DFT results

Hf1 N5 Nb1 Zr3(110) (space group I4mm), 4.5 Å film
functional: LDA
remark: doubtful: it includes the strain energy of another functional's geometry
surface energy γ: 1.93 J/m2

Ir5 Ru1(100) (space group Cmmm), 5.7 Å film
functional: r2SCAN
surface energy γ: 3.24 J/m2

Mg2 N2 Zn1(100) (space group I4/mmm), 4.7 Å film
functional: PBEsol
surface energy γ: 1.82 J/m2

TaMo (space group P4/nmm), (100) surface, 6.4 Å film
functional: HSE12s
remark: doubtful: it includes the strain energy of another functional's geometry
surface energy γ: 3.62 J/m2